DFT results

TiRuGe (Pnma), Ge-site Si (Si$_{Ge}$), 1/8 substitution / PBEsol / density of electronic states g(E) within roughly 0.4 eV on either side of the Fermi level: 0.590 states/eV per atom
TaWGe (P31m), Ta-site Mo (Mo$_{Ta}$), 1/9 substitution / HSE06 / density of electronic states g(E) within roughly 0.4 eV on either side of the Fermi level: 0.254 states/eV per atom
Y$_{3}$Cu$_{4}$Si$_{4}$ (C2/m), Cu-site Zn (Zn$_{Cu}$), 1/12 substitution / PBEsol / density of electronic states g(E) within roughly 0.4 eV on either side of the Fermi level: 0.218 states/eV per atom
Sc2BiO (P4/nmm) / HSE06 / density of electronic states g(E) within roughly 0.4 eV on either side of the Fermi level: 0.363 states/eV per atom
LaAg2O4 (I41/a) / HSE06 / density of electronic states g(E) within roughly 0.4 eV on either side of the Fermi level: 0.311 states/eV per atom
La$_{8}$GeSe$_{7}$ (I4/mmm), neutral H interstitial (H$_{i}$), calculated in a cell of 32 atoms / r2SCAN+SOC / density of electronic states g(E) within roughly 0.4 eV on either side of the Fermi level: 0.504 states/eV per atom
Ba$_{3}$Zn$_{4}$Ge$_{2}$ (C2/m), neutral Ge vacancy (V$_{Ge}$), calculated in a cell of 27 atoms / HSE06 (remark: doubtful: the average over energy may be far from the value at the Fermi level itself, and can even change the other way) / density of electronic states g(E) within roughly 0.4 eV on either side of the Fermi level: 0.514 states/eV per atom
Ga3BN2As2 (Cm), neutral N-on-B antisite, 32-atom cell / PBEsol / density of electronic states g(E) within roughly 0.4 eV on either side of the Fermi level: 0.127 states/eV per atom
Ca$_{5}$Zn$_{2}$Sb (Fmmm) / PBEsol / density of electronic states g(E) within roughly 0.4 eV on either side of the Fermi level: 0.863 states/eV per atom
Zr2TiPd5 (I4/mmm) / r2SCAN / density of electronic states g(E) within roughly 0.4 eV on either side of the Fermi level: 0.611 states/eV per atom
Ta$_{6}$OsRu (P4/mmm) / r2SCAN / density of electronic states g(E) within roughly 0.4 eV on either side of the Fermi level: 0.479 states/eV per atom / mixing energy relative to Ta$_{3}$Ru and Ta$_{3}$Os in the P4/mmm structure: -2.439 meV atom⁻¹
LaAu$_{2}$Zn$_{2}$ (I4/mmm) / HSE06 / density of electronic states g(E) within roughly 0.4 eV on either side of the Fermi level: 0.454 states/eV per atom
Ta$_{9}$Ni$_{2}$S$_{6}$ (P-62m) / HISS+SOC / density of electronic states g(E) within roughly 0.4 eV on either side of the Fermi level: 0.281 states/eV per atom
La$_{2}$PtZn$_{3}$Ga$_{4}$ (P-4m2) / r2SCAN / density of electronic states g(E) within roughly 0.4 eV on either side of the Fermi level: 0.419 states/eV per atom
Ru7Co5 (P3m1) / HSE06 (remark: not the ground state) / density of electronic states g(E) within roughly 0.4 eV on either side of the Fermi level: 0.523 states/eV per atom / spin polarization around the Fermi energy: 4.81 % / largest local spin magnetic moment μ$_{spin}$: 2.281 μ_B
γ-Nb4N3 (I4/mmm), Zn substituting for Nb (5-fold site), 1 in 20 / r2SCAN / density of electronic states g(E) within roughly 0.4 eV on either side of the Fermi level: 0.380 states/eV per atom
Sr$_{2}$AuZn$_{4}$Sn$_{3}$ (P-4m2) / OFR2 / density of electronic states g(E) within roughly 0.4 eV on either side of the Fermi level: 0.339 states/eV per atom
Sr$_{2}$Au$_{3}$Ga$_{6}$ (P31m) / LDA / density of electronic states g(E) within roughly 0.4 eV on either side of the Fermi level: 0.410 states/eV per atom
Y$_{5}$Sn$_{3}$ (P6$_{3}$/mcm), Sn-site Zn (Zn$_{Sn}$), 1/12 substitution / HSE12s / density of electronic states g(E) within roughly 0.4 eV on either side of the Fermi level: 0.524 states/eV per atom
K2CoS2 (Ibam, no. 72), substitutional Rb impurity at the K site, substituted fraction x = 1/12 / PBEsol (remark: not the ground state) / density of electronic states g(E) within roughly 0.4 eV on either side of the Fermi level: 0.590 states/eV per atom / spin polarization around the Fermi energy: -70.41 % / M$_{tot}$ per cell: 18 μ_B / largest local spin magnetic moment μ$_{spin}$: 2.169 μ_B
BaAgIn$_{6}$ (P4/mmm) / BLYP / density of electronic states g(E) within roughly 0.4 eV on either side of the Fermi level: 0.341 states/eV per atom
Fe$_{11}$AgGe$_{4}$ (P-43m) / SCAN / density of electronic states g(E) within roughly 0.4 eV on either side of the Fermi level: 0.674 states/eV per atom / spin polarization around the Fermi energy: -43.89 % / largest local spin magnetic moment μ$_{spin}$: 2.733 μ_B
TiAu9 (C2/m) / PBEsol / density of electronic states g(E) within roughly 0.4 eV on either side of the Fermi level: 0.456 states/eV per atom
SrLaAuGe (F-43m), Ge-site Si (Si$_{Ge}$), 1/8 substitution / r2SCAN+SOC / density of electronic states g(E) within roughly 0.4 eV on either side of the Fermi level: 0.294 states/eV per atom
Ca$_{2}$BiO$_{4}$ (Fd-3m), neutral Bi vacancy (V$_{Bi}$), calculated in a cell of 56 atoms / LDA / density of electronic states g(E) within roughly 0.4 eV on either side of the Fermi level: 0.234 states/eV per atom
MnFe$_{3}$Ni$_{2}$ (P4mm), Ni-site Pt (Pt$_{Ni}$) (next to 6 Fe, 4 Mn and 4 Ni), 12.5% Pt-doped / PBEsol / density of electronic states g(E) within roughly 0.4 eV on either side of the Fermi level: 1.191 states/eV per atom / spin polarization around the Fermi energy: -33.76 % / M$_{tot}$ per cell: 49.69 μ_B / largest local spin magnetic moment μ$_{spin}$: 3.065 μ_B
Cr3Si-type Nb$_{3}$Al / r2SCAN / density of electronic states g(E) within roughly 0.4 eV on either side of the Fermi level: 1.204 states/eV per atom
VCo$_{2}$Pt (P4/mmm), Co-site Cu (Cu$_{Co}$), 1/16 substitution / r2SCAN (remark: doubtful) / density of electronic states g(E) within roughly 0.4 eV on either side of the Fermi level: 0.716 states/eV per atom / spin polarization around the Fermi energy: -77.15 % / M$_{tot}$ per cell: 5.172 μ_B / largest local spin magnetic moment μ$_{spin}$: 1.735 μ_B
Mg5HfAg4 (P4/mmm), neutral Mg vacancy (site 2 of 3), 40-atom cell / r2SCAN / density of electronic states g(E) within roughly 0.4 eV on either side of the Fermi level: 0.450 states/eV per atom
ZnIn$_{5}$Te$_{8}$ (C2), neutral Zn interstitial (Zn$_{i}$), calculated in a cell of 28 atoms / HSE06 (remark: doubtful: a reported test of magnetic order or of stability may not show what is said of it) / density of electronic states g(E) within roughly 0.4 eV on either side of the Fermi level: 0.056 states/eV per atom
Ta$_{4}$RuRh$_{3}$Ga$_{2}$Al$_{2}$ (Imm2) / HISS / density of electronic states g(E) within roughly 0.4 eV on either side of the Fermi level: 0.313 states/eV per atom / mixing energy relative to Ta$_{2}$Rh$_{2}$GaAl and Ta$_{2}$Ru$_{2}$GaAl in the P-6m2 structure: -18.75 meV atom⁻¹
YTi2Co3 (P4/mmm) / AM05 / density of electronic states g(E) within roughly 0.4 eV on either side of the Fermi level: 0.862 states/eV per atom